Calculated properties

With r2SCAN+D3(BJ)-ATM, we obtain for Li2MgBr2Cl2 (space group Cmmm) a static dielectric constant of 11.1.
With MACE-MPA-0+D3(BJ) (machine-learned potential), we obtain for SrOCl (space group C2/m) a lowest optical phonon at the zone centre (negative if imaginary) of 97.37 cm⁻¹.